Q: What does ωB97M-V//ωB97X-D3(BJ) give for the gas-phase dissociative ionization e⁻ + TaF5(OMe2) → TaF4(OMe2)⁺ + F + 2 e⁻ (remark: not checked against measurements)?
A: The thermochemical threshold energy at 0 K is 12.57 eV.

Q: What does optB88-vdW//rev-vdW-DF2 give for the reaction acac* → CH3C(CH)O* + CH3CO* on Mo(110) (acac: acetylacetonate) (remark: not checked against measurements)?
A: The reaction energy (each species adsorbed separately) is -0.31 eV.

Q: What does r²SCAN + transition-state theory with r²SCAN vibrations give for hafnium disilicide (HfSi2) in Cmcm, No. 63 (0.2 atomic percent excess hafnium) (remark: this method missed its lab check on diffusion in compounds; a lower path may exist)?
A: The Arrhenius activation energy at 300 °C of the net-transport (not tracer) diffusivity of Hf (along a) is 2.88 eV, the log10 of the net-transport (not tracer) diffusivity of Hf in cm²/s at 100 °C (along a) is -45.6, the log10 of the net-transport (not tracer) diffusivity of Hf in cm²/s at 300 °C (along a) is -32.0, the log10 of the net-transport (not tracer) diffusivity of Hf in cm²/s at 400 °C (along a) is -28.3, the prefactor of the net-transport (not tracer) diffusivity of Hf (along a) is 2e-07 cm²/s and the activation volume of the net-transport (not tracer) diffusivity of Hf (along a) is -1.25 atomic volumes.

Task: estimate the PBEsol result for gallium nitride (GaN) in P6_3mc, No. 186 (wurtzite phase, under pure shear stress on the (0001) plane in the [1-100] direction) (remark: not checked against measurements).
Answer: engineering shear strain at the peak stress 33.1 %

Task: estimate the B3LYP-D4/C-PCM result for the first intermediate in the aqueous cleavage of the Si-F bond of Si(OH)F2-F by water (helped by HF) (3 further explicit waters, etchant at 1 mol/L, associative path; at this point: adduct).
Answer: Si-F distance (bond to the leaving group) 1.626 Å

Q: What does r²SCAN-D4//ωB97X-D3(BJ) give for the gas-phase dissociation GaBr3 → GaBr2 + Br (remark: not checked against measurements)?
A: The bond dissociation energy at 0 K is 3.47 eV.

Task: estimate the a collision-limit estimate on ωB97M-V//PBE0-D3(BJ) result for the gas-phase reaction YCl3(NH2Me) → YCl3 + MeNH2 (remark: not checked against measurements).
Answer: log10 of an upper bound on the high-pressure rate constant in s⁻¹ (200 °C) 0.6, log10 of an upper bound on the high-pressure rate constant in s⁻¹ (300 °C) 3.6 and log10 of an upper bound on the high-pressure rate constant in s⁻¹ (400 °C) 5.7

Q: What does r²SCAN+rVV10 give for an M-phase (P21/c) Hf0.5Zr0.5O2 (100) film with 6 layers of metal ions and vacuum on both sides (2 HF adsorbed on each side of the slab per 27 Å² cell, alternating Hf and Zr cation planes) (remark: not checked against measurements)?
A: The mean bond length in cation layer 1 (counted from the surface, mean of both faces) is 2.113 Å, the mean bond length in cation layer 2 (counted from the surface, mean of both faces) is 2.136 Å and the mean bond length in cation layer 3 (counted from the surface, mean of both faces) is 2.134 Å.